First-principles data

1. Sr2BiAlS5 [Cmc21]: r2SCAN r.m.s. amplitude of vibration of aluminum parallel to the a axis at 298 K 0.087 Å, r.m.s. amplitude of vibration of aluminum parallel to the b axis at 298 K 0.100 Å, 298 K rms displacement ⟨u_c²⟩^(1/2) of aluminum atoms 0.099 Å, r.m.s. amplitude of vibration of sulfur parallel to the a axis at 298 K 0.095 Å, r.m.s. amplitude of vibration of sulfur parallel to the b axis at 298 K 0.109 Å, 298 K rms displacement ⟨u_c²⟩^(1/2) of sulfur atoms 0.106 Å
2. FeIrBr6 [P-31c, no. 163]: r²SCAN+U+rVV10 principal EFG component Vzz at the Ir site 0.53 ×10²¹ V/m², (Vxx − Vyy)/Vzz at the Ir site 0.00, absolute value of the nuclear quadrupole coupling constant of iridium 10.4 MHz, position of the highest-frequency peak in the iridium NQR spectrum 5.18 MHz
3. W2C(010) on an AlF3(01-12) substrate: r²SCAN+rVV10 with HSE06 band edges (remark: this method failed a lab check: a barrier's change between two metals on one substrate) n-type barrier height 3.13 eV, p-type barrier height 7.62 eV
4. Mg4P6ON12 [I-43m, no. 217], 600 K: r2SCAN 50% thermal conductivity accumulation frequency at 100 nm grain size 126 cm⁻¹, 90% thermal conductivity accumulation frequency at 100 nm grain size 377 cm⁻¹